Calculated properties

PBEsol (partly with r2SCAN force constants) + T-matrix and Boltzmann transport predicts that C-site Y (YC) in 4H-CSi (4H, C(k) site, q = +3, off-center Y (vacancy-interstitial-like), no phonon-carrier scattering, n_def = 1×10²⁰ cm⁻³, orientational average) (remark: the same calculation in r2SCAN missed its lab check on dopants that give free carriers; from a small supercell, whose images affect the defect strongly; sensitive to a small gap between the defect's levels) has a lattice thermal conductivity at 300 K (with only the defect's mass change) of 171 W/(m K).

HSE06 on r2SCAN geometries predicts that an O atom (neighbours Zn at 1.92 Å (which has 5 O), Zn at 1.97 Å (4 O), In at 2.02 Å (5 O); 3.97 Å from the defect) at an O vacancy holding one H (charge -1; as H on metal; the missing O was bonded to 1 In, 1 Ga and 1 Zn; nearest metals Zn at 1.5 Å, Ga at 2.0 Å, In at 2.8 Å, In at 3.2 Å and Ga at 3.3 Å) in amorphous InGaZnO4 (cooled at 270 K/ps) (remark: such values missed their lab check; a learned potential made the glass; it may ionize in a larger cell; metals trap two of the electrons, and in HSE06 such forms are almost never as stable as charge +1; the sign means little, as η is near 1) has a quadrupole coupling C_Q of ¹⁷O of -2.77 MHz and a field-gradient asymmetry η of 0.86.

LAK on r2SCAN geometries gives an O atom (bonded to 2 In, 1 Ga and 1 Zn; 2.77 Å from the defect) at interstitial H (charge -1; as a hydroxyl; nearest metals In at 2.7 Å, In at 2.8 Å, In at 2.9 Å, Ga at 2.9 Å and Zn at 3.1 Å) in amorphous indium gallium zinc oxide with an atomic ratio of In:Ga:Zn = 3:1:1 (remark: such values missed their lab check; a learned potential made the glass; it may ionize in a larger cell; metals trap two of the electrons, and in HSE06 such forms are almost never as stable as charge +1; includes a lasting rearrangement of the glass) a quadrupole coupling C_Q of ¹⁷O of -2.56 MHz.

HSE06 + transition-state theory with r2SCAN prefactors gives H_i defect in amorphous In-Zn oxide, cation ratio In:Zn = 1:1 (independent structural model 1 with 162 atoms) (remark: a learned potential made the glass; the activation energy is too high, to judge by measurements) an activation energy of the defect's diffusivity (charge +1, 100 to 400 °C) of 1.06 eV and a log10 of the diffusivity's Arrhenius prefactor in cm²/s (charge +1, 100 to 400 °C) of -1.8.

DFT (PBEsol) predicts that the band of the O-H stretch of weakly hydrogen-bonded OH bonded to Si (one mode per cell) at the reacting site after the step O-H* + SiH2I2 → O-SiH2I* + HI on amorphous SiO2 with 4.1 OH per nm² (1.5 nm² cell) (remark: not checked against measurements; one small patch, and a learned potential made the glass; the product may have lower forms) has an infrared intensity (per cell, field normal to the surface) of 29 km/mol.

HSE06 hybrid DFT predicts that the vacancy–Al complex (VSi–AlSi) in diamond cubic Si (Fd-3m, #227) (charge 0, spin 1/2, about C2h symmetry, nucleus: Si with 4 Si at 2.36 to 2.39 Å, 4.0 Å from the atom with the most spin, mean of 2 alike) (remark: sensitive to the k-mesh; the isotropic part lacks core polarization) has an isotropic ²⁹Si hyperfine coupling a of -6.66 MHz and an axial ²⁹Si hyperfine coupling b (A∥ = a + 2b) of -1.86 MHz.

HSE06 on r2SCAN+rVV10 geometries predicts that zinc blende Al0.75Sc0.25N with Ti on 18.8% of the cation sites and compensating vacancies on 6.25% of the cation sites (stress-free, one quasi-random Al24Sc12Ti9N48 cell) (remark: this method missed its lab check) has a theoretical band gap (counting any defect levels) of 2.5 eV.

r2SCAN+rVV10//rev-vdW-DF2 gives the reaction Nb(CH3O)* + H* → Nb* + CH3OH* on Si-terminated NbSi2(10-12) (remark: the same calculation in rev-vdW-DF2 missed its lab check; a much lower path may exist) an activation barrier from the separately adsorbed reactants of 2.62 eV.

r2SCAN+rVV10 predicts that wurtzite GaN with Gd on 8.33% of the cation sites ((0001) film at -3% biaxial strain, one quasi-random Ga44Gd4N48 cell, uniform polarization reversal through the layered hexagonal structure) (remark: 4f levels left out) has a volume per cation site (at the transition state) of 25.52 Å³, a c/a ratio (at the transition state) of 1.907 and a theoretical band gap (at the transition state) of 1.7 eV.

r2SCAN on r2SCAN+rVV10 geometries predicts that a surface Ir atom (bonded to H and 9 Ir; 1.2 Å below the adsorbate-free surface's top heavy atom) beside intact adsorbed C2H6 on Ir(111), with a quarter layer of O in fcc hollows (2×2) (coverage 0.98 per nm²) has a Bader charge of Ir (ground state) of -0.02 e and a Bader charge of Ir (with the core hole, counting its charge) of -0.18 e.

ωB97M-V//r2SCAN+rVV10 predicts that HCl adsorption on AlN(0001) covered by OH on 0.75 and H2O on 0.25 of the top Al atoms (intact molecule, surface coverage 1.00 nm^-2) (remark: not checked against measurements; the slab has an unscreened polarization field; the surface is metastable, as it has a lower form; at best metastable, as a reacted form is lower in r2SCAN+rVV10) has an adsorption energy (negative if bound) of -0.17 eV.

LC-ωPBE-D3(BJ)/SMD//B3LYP-D4 gives water-induced Si–H bond rupture in SiH2(GeH3)–H, a cluster model for SiGe, in aqueous solution (direct mechanism in pure water, no adduct, 3 extra explicit H2O) (remark: this method missed its lab check) a Gibbs energy barrier at 25 °C (largest rise from the reactants or any minimum reached first) of 128.1 kJ/mol and a log10 of the Eyring rate per bond in s⁻¹ (25 °C, in pure water) of -9.6.

r2SCAN+rVV10//rev-vdW-DF2 predicts that solid Cu3(C5HF6N2)3 (C5HF6N2 has SMILES FC(F)(F)c1cc(C(F)(F)F)[n-]n1) (molecular crystal, SG P-1, 2 f.u./primitive cell) (remark: the same calculation in rev-vdW-DF2 missed its lab check on differences between like compounds; melting and decomposition are ignored; a very soft mode may overstate the entropy and pressure) has a log10 of the vapor pressure in Pa (25 °C) of -13.4, a log10 of the vapor pressure in Pa (100 °C) of -6.7, a log10 of the vapor pressure in Pa (150 °C) of -3.6, a log10 of the vapor pressure in Pa (200 °C) of -1.1 and a sublimation temperature at a vapor pressure of 1 Torr of 562 K.

HSE06 on r2SCAN geometries predicts that InGaZnO4 (R3m) containing 3.1×10²¹ cm⁻³ of Ge_In defects (25% of In sites) (layered Ga/Zn ordering, periodically repeated neutral impurities, r2SCAN lattice of the pure host crystal, spin-orbit coupling not included) (remark: not checked against measurements) has a Fermi level above the conduction band edge (undoped host with as many electrons in jellium) of 2.116 eV.

r2SCAN+rVV10 predicts that the 180° domain boundary on (10-10) in wurtzite Al0.667Ca0.167Si0.167N (zigzag inversion domain wall IDB*, one random distribution of the alloying elements, 216 sites in the model) has a lattice constant a (of a single domain) of 3.185 Å and a lattice constant c (of a single domain) of 5.067 Å.

r2SCAN-D4//PBE0-D3(BJ) predicts that the gas-phase reaction Mo(OiPr)4 → Mo(OH)(OiPr)3 + propene (remark: not checked against measurements; a ground state's spin is unsure) has a reaction enthalpy at 298 K of 76.0 kJ/mol.

r2SCAN meta-GGA gives polar orthorhombic (Pca21) HfO2 with Ti on 3.12% of the cation sites (stress-free, one quasi-random Hf31TiO64 cell, uniform polarization reversal through the tetragonal structure) (remark: the same calculation in r2SCAN+rVV10 missed its lab check; real films switch at far lower fields) an intrinsic coercive field from the path's steepest slope (forward) of 17.7 MV/cm and an intrinsic coercive field from the path's steepest slope (backward) of 17.8 MV/cm.

ωB97X-D3(BJ) predicts that the silylation channel of the gas-phase Ga(CH3)3 + Si2H6 reaction leading to Ga(SiH3)(CH3)2 + SiH3CH3 has a reaction entropy at 298 K and 1 bar of 12.9 J/(mol K) and a zero-point contribution to the reaction enthalpy of 2.8 kJ/mol.

PBE0-D3(BJ) predicts that the gas-phase reaction Ga(NMe2)2 → Ga(NMe2) + NMe2 has a Ga-N distance to the leaving ligand in the reactant of 1.852 Å, a total Wiberg-Mayer bond order to the leaving ligand of 1.00, a relaxed force constant of the bond that breaks of 195 N/m, a Bader charge on the leaving ligand in the reactant of -0.51 e and an electronic dissociation energy to unrelaxed fragments of 116 kJ/mol.

ωB97M-V/SMD//B3LYP-D4 predicts that the aqueous cleavage of the Si-O bond of Si(OPO(OH)2)(OSiH3)2-OSiH3 (a cluster model of SiO2) by H3PO4 (explicit solvation by 3 further H2O, 1 mol dm⁻³ etchant, by an associative mechanism) (remark: this method missed its lab check) has a Gibbs energy of the reactant complex relative to the separated reactants (25 °C) of -4.1 kJ/mol, a Gibbs energy of the first intermediate relative to the separated reactants (adduct, 25 °C) of 23.9 kJ/mol, a Gibbs energy of the second intermediate relative to the separated reactants (adduct, 25 °C) of 35.4 kJ/mol, a Gibbs energy of the third intermediate relative to the separated reactants (adduct, 25 °C) of 27.1 kJ/mol, a Gibbs energy of the third transition state relative to the separated reactants (Si-O breaks, 25 °C) of 36.6 kJ/mol and a Gibbs energy of the product complex relative to the separated reactants (25 °C) of 3.7 kJ/mol.

r2SCAN-D4//ωB97X-D3(BJ) predicts that gaseous ReF3 (name: rhenium trifluoride) has an electronic energy of the quintet relative to the triplet of 0.20 eV.

r2SCAN+rVV10 gives F-adsorbed Cu(110) (θ = 5.6 F/nm², initially adsorbate-free surface) (surface unit cell of 0.72 nm²) (remark: this method missed its lab check on level shifts) a work function of 6.49 eV and a change in work function from the unmodified surface of 1.95 eV.

r2SCAN ΔSCF on r2SCAN+rVV10 geometries predicts that an O atom (bonded to C and Si) of intact adsorbed Si(OEt)4 on clean Si-Co-Si trilayer-terminated CoSi2(111) (θ = 0.91 nm⁻²) (remark: not checked against measurements; the hole is probably overscreened in this small cell) has a core-level O 1s binding-energy shift (relative to O bonded to C and Si in gaseous Si(OEt)4, after adding the adsorbate-free surface's work function) of 0.16 eV and a final-state (screening) part of the O 1s shift (relative to O bonded to C and Si in gaseous Si(OEt)4, after adding the adsorbate-free surface's work function) of -1.63 eV.

RPBE//rev-vdW-DF2 gives the reaction AlH(dmap)* → Al(dmap)* + H* on Al/Ni-terminated NiAl(110) (dmap: 1-dimethylamino-2-propoxide) (remark: the top lies below the separated reactants or products) an activation barrier from the adsorbed reactant of -0.06 eV.